Computed values

bare (0001) surface of α-Al$_{2}$O$_{3}$, ordered monolayer of the carboxylic acid C13H26O2 (R-COOH → RCOO* + H*, R = dodecyl, H* on a surface anion), packing density 2.56 molecules/nm², 1 per supercell by optB88-vdW on rev-vdW-DF2 geometries (remark: not checked against measurements) -> reaction energy per molecule relative to the uncoated surface and gas-phase molecules (negative = favorable) -3.52 eV
bare Cu(100), ordered monolayer of the alkyne C20H38 (R-C≡CH → RCC* + ½ H2, R = octadecyl), 3.94 molecules per nm², 1 per cell by rev-vdW-DF2 (remark: not checked against measurements) -> reaction energy per molecule relative to the uncoated surface and gas-phase molecules (negative = favorable) -2.58 eV, grafting energy per unit area from the vapour onto the ungrafted surface (negative = favourable) -10.2 eV/nm², WF of the uncoated surface 4.82 eV
bare Mo(110), ordered monolayer of the thiol C6H5F9S (R-SH → RS* + ½ H2, R = 1H,1H,2H,2H-perfluorohexyl), 2.86 molecules per nm², 1 per cell by BEEF-vdW on rev-vdW-DF2 geometries (remark: not checked against measurements) -> reaction energy per molecule relative to the uncoated surface and gas-phase molecules (negative = favorable) -2.68 eV, WF of the uncoated surface 4.79 eV
clean W(110), ordered monolayer of the alcohol C8H18O (R-OH → RO* + ½ H2, R = octyl), packing density 4.04 molecules/nm², 2 per supercell by optB88-vdW on rev-vdW-DF2 geometries (remark: not checked against measurements) -> reaction energy per molecule relative to the uncoated surface and gas-phase molecules (negative = favorable) -2.43 eV